HSE06 gives the HgPdTl<sub>2</sub>Cl<sub>6</sub>(010) surface (C2/m, No. 12) (10.2 Å thick film) a surface energy of 0.1 J m-2.

LDA gives the (110) surface of YScAgCu (F-43m) (4.8 Å film) (remark: doubtful: it includes the strain energy of another functional's geometry) a surface energy of 1.4 J m-2.

SCAN predicts that the PtK<sub>2</sub>(311) surface (Fm-3m, No. 225) (11.3 Å thick film) (remark: doubtful: it includes the strain energy of another functional's geometry) has a surface energy of 0.4 J m-2.

BEEF-vdW gives the RhIrFeSc(110) surface (F-43m, No. 216) (8.7 Å thick film) (remark: doubtful: it includes the strain energy of another functional's geometry) a surface energy of 1.6 J m-2.

EAM (force field) gives the (11-20) surface of Co2Pd2Ni (R3m) (6.5 Å film) a surface energy of 1.9 J m-2.

PBEsol gives the (100) surface of TiMn2Ga3 (Cmmm) (3.8 Å film) (remark: doubtful) a surface energy of 1.6 J m-2.

PBEsol predicts that the (110) surface of half-Heusler ZrPdGe (F-43m) (4.3 Å film) has a surface energy of 1.8 J m-2.

MS0 gives the SnPd<sub>2</sub>La<sub>2</sub>(101) surface (P4/mbm, No. 127) (12.2 Å thick film) (remark: doubtful: it includes the strain energy of another functional's geometry) a surface energy of 1.0 J m-2.

MACE-MPA-0 (machine-learned potential) gives the zinc metavanadate(110) surface (Amm2, No. 38) (3.7 Å thick film) a surface energy of 0.3 J m-2.

r2SCAN predicts that the Ag<sub>4</sub>SrGe<sub>2</sub>(100) surface (Cmmm, No. 65) (4.4 Å thick film) has a surface energy of 0.9 J m-2.

r²SCAN+rVV10+SOC gives the Al<sub>4</sub>GaIr(010) surface (I4<sub>1</sub>/amd, No. 141) (10.5 Å thick film) (remark: doubtful: it includes the strain energy of another functional's geometry) a surface energy of 1.6 J m-2.

r2SCAN gives the TlHg<sub>2</sub>WF<sub>6</sub>(001) surface (Immm, No. 71) (9.7 Å thick film) a surface energy of 0.1 J m-2.

PBEsol predicts that the Zn<sub>4</sub>O<sub>3</sub>S(100) surface (I-42m, No. 121) (7.2 Å thick film) has a surface energy of 1.6 J m-2.

LDA gives the GaZnCa<sub>6</sub>(100) surface (I4/mmm, No. 139) (7.8 Å thick film) (remark: doubtful: it includes the strain energy of another functional's geometry) a surface energy of 0.7 J m-2.

r²SCAN+SOC gives the (110) surface of Ti4AgZn (P4/mmm) (4.2 Å film) (remark: doubtful: it includes the strain energy of another functional's geometry) a surface energy of 1.9 J m-2.

HISS gives the Cs<sub>2</sub>SbOF<sub>5</sub>(100) surface (I4mm, No. 107) (12.6 Å thick film) (remark: doubtful: it includes the strain energy of another functional's geometry) a surface energy of 0.1 J m-2.

PET-MAD-S 1.6 (machine-learned potential) predicts that the Pd<sub>3</sub>Hf(0001) surface (R-3m, No. 166) (4.6 Å thick film) has a surface energy of 1.7 J m-2.

PBEsol predicts that the ordered In<sub>0.25</sub>Al<sub>0.75</sub>P<sub>0.75</sub>Sb<sub>0.25</sub>(11-20) surface (R3m, No. 160) (8.1 Å thick film) has a surface energy of 0.7 J m-2.

HSE06 predicts that the (11-20) surface of Ta2AlC (R3m) (4.6 Å film) (remark: doubtful: it includes the strain energy of another functional's geometry) has a surface energy of 2.9 J m-2.

r²SCAN+SOC predicts that the SnTi<sub>6</sub>Sb<sub>2</sub>(10-10) surface (P-62m, No. 189) (12.4 Å thick film) (remark: doubtful: it includes the strain energy of another functional's geometry) has a surface energy of 1.6 J m-2.

HSEsol gives the Mo<sub>3</sub>VTa<sub>2</sub>(101) surface (P4/mmm, No. 123) (11.9 Å thick film) (remark: doubtful: it includes the strain energy of another functional's geometry) a surface energy of 3.5 J m-2.

TM gives the SnPdAuAg(11-20) surface (P3m1, No. 156) (7.7 Å thick film) (remark: doubtful: it includes the strain energy of another functional's geometry) a surface energy of 1.0 J m-2.

mBEEF gives the (110) surface of HfPdNi (I4mm) (4.6 Å film) (remark: doubtful: it includes the strain energy of another functional's geometry) a surface energy of 1.5 J m-2.

PET-OMat-S (machine-learned potential) gives the AlFeGe(001) surface (P4/nmm, No. 129) (5.5 Å thick film) a surface energy of 1.1 J m-2.